{"compound": "Heusler AlRu2Ta(110) surface", "space_group": "Fm-3m, #225", "method": "r2SCAN", "work function [eV]": 4.60}
{"compound": "AsCuGeSi2Ta2(001) surface", "space_group": "P4/nmm, #129", "method": "r2SCAN", "surface energy per unit area [J m-2]": 0.94}
{"compound": "Ni3GeV4O16", "space_group": "C2/m", "method": "r2SCAN+U", "theoretical band-gap energy [eV]": 0.80}
{"compound": "As12Sn10Sr7", "space_group": "P2/m, #10", "method": "r2SCAN+rVV10", "cell volume per atom [Å^3/atom]": 28.0}
{"compound": "keatite O2Si", "method": "DD-r2SCANH", "difference between the lowest direct and fundamental band gaps (E_dir − Eg) in DD-r2SCANH [eV]": 0.04}
{"compound": "C24Ga4Li11", "space_group": "P-3m1, #164", "method": "r2SCAN+rVV10", "modulus of rigidity [GPa]": 77, "modulus of elasticity [GPa]": 187}
{"compound": "GeLi2Sr", "space_group": "Pmmn, #59", "method": "r2SCAN", "net magnetic moment μ [μB/atom]": 0.00}
{"compound": "LiCuP2N4", "space_group": "P2221", "method": "r2SCAN", "volumetric mass density [g/cc]": 4.16, "energy relative to the most stable decomposition products [meV/atom]": 14, "cohesive energy [eV per atom]": 4.54}